cubic ordered Ga₀.₂₅Al₀.₇₅P (P-43m), interstitial Ar (Arᵢ), ordered phase of the alloy
functional: HSE06
nearest-neighbour Ar–Ga distance, charge state +2: 2.50 Å
nearest-neighbour Ar–Al distance, charge state 0: 2.50 Å